First-principles data

At the DFT-r2SCAN level, La6Zn7 intermetallic [#166] shows a cell volume per atom of 24 Å3/atom. According to DFT-r2SCAN, NbPd3 intermetallic [#194] has a D(E_F) of 0.56 per eV per atom. At the DFT-r2SCAN level, Sc3NTe3 [#14] shows an n-type DOS effective mass of 1.9 m_0, a 300 K effective density of conduction-band states N_C of 6.5e+19 cm^-3, an energy of the next conduction band above the lowest one of 0.00 eV, a hole effective mass of 0.40 m_0, a hole density-of-states effective mass of 0.46 m_0 and a N_v at 300 K of 7.8e+18 cm^-3. At the r2SCAN+rVV10 level, C17H17NO2S [#2] shows a cell volume per atom of 9 Å3/atom. According to DFT-r2SCAN, the niobium vanadium carbide NbVC [#156] has a single-crystal elastic constant C11 of 429 GPa, a single-crystal elastic constant C12 of 147 GPa, a single-crystal elastic constant C13 of 120 GPa, a single-crystal elastic constant C33 of 420 GPa, a single-crystal elastic constant C44 of 46.3 GPa and a single-crystal elastic constant C14 of -45.2 GPa. According to DFT-r2SCAN, the sodium aluminum oxide NaAlO2 [#33] has a K_0 of 88 GPa. At the DFT-HSE06 level, C22H27Cl2NPb [C2] shows a theoretical E_gap of 5.2 eV. According to r2SCAN+rVV10, Zn2TeSe [R3m] has a n(Se 4p) per atom summed over filled states of 5.1 and a normalized first moment of the occupied Se 4p projected density of states about the VBM of -3.13 eV. At the DFT-r2SCAN level, CeZn11 intermetallic [#141] shows a n(Ce 5d) per atom summed over filled states of 3.3, an occupied Ce 5d band center relative to the Fermi level of -2.48 eV, a n(Ce 4f) per atom summed over filled states of 1.2, an occupied Ce 4f band center relative to the Fermi level of -0.53 eV, a n(Zn 3d) per atom summed over filled states of 10 and an occupied Zn 3d band center relative to the Fermi level of -7.97 eV. At the DFT-HSE06 level, the radium calcium uranium oxide Ra4CaU3O12 [#12] shows a size of the largest magnetic moment inside any uranium atomic sphere of 1.57 μB. According to DFT-r2SCAN, CoGe2 [Fm-3m] has an interband part of Im ε(ω) at a photon energy of 3 eV of 8.3 and an interband part of Im ε(ω) at a photon energy of 5 eV of 24. At the DFT-r2SCAN level, the manganese cobalt antimonide MnCo3Sb12 [#148] shows a total DOS at the Fermi energy calculated with SOC of 0.18 per eV per atom. According to DFT-r2SCAN, the scandium copper germanide Sc6Cu5Ge [#71] has an interband part of Im ε(ω) at a photon energy of 3 eV of 9.8 and an interband part of Im ε(ω) at a photon energy of 5 eV of 11. According to r2SCAN+U, the barium chromium oxide Ba3CrO5 [#140] has a K_0 of 78 GPa. At the r2SCAN+rVV10 level, the cobalt palladium antimonide CoPdSb6 [#12] shows a n(Co 3d) per atom summed over filled states of 8.0, an occupied Co 3d band center relative to the Fermi level of -2.20 eV, a n(Pd 4d) per atom summed over filled states of 9.2, an occupied Pd 4d band center relative to the Fermi level of -4.40 eV, a n(Sb 5s) per atom summed over filled states of 1.7 and an occupied Sb 5s band center relative to the Fermi level of -9.77 eV. At the r2SCAN+U level, the strontium manganese oxide SrMn6O11 [#36] shows a shortest Mn–O distance of 1.88 Å and a shortest Sr–O distance of 2.68 Å.